DFT results

(100)-oriented Si slab with a 2×1 reconstruction and every dimer atom singly terminated by Cl, one impact of a neutral 50 eV Ar atom, incident at 55° from the normal, on a line that passes 1.76 Å from Cl 1.9 Å above the top and 0.50 Å from Cl 1.9 Å above the top, slab at 0 K
functional: RPBE on r²SCAN geometries
remark: not checked against measurements; one trajectory, not a mean
lasting change in total energy on going from the undisturbed target and free incident particle to the relaxed target plus any departed particles at rest: 4.71 eV

m-HfO2(-111) fluorinated to 18.3 F atoms/nm², one impact of a neutral 5 eV F atom, incident along the normal, on a line that passes 1.14 Å from F 1.0 Å above the top and 1.30 Å from Hf 0.5 Å below the top, slab at 0 K
functional: r²SCAN+rVV10 on r²SCAN geometries
remark: not checked against measurements; one trajectory, not a mean
lasting energy change (of the relaxed slab holding the F and whatever left it, at rest, over the untouched slab and the free projectile): -1.14 eV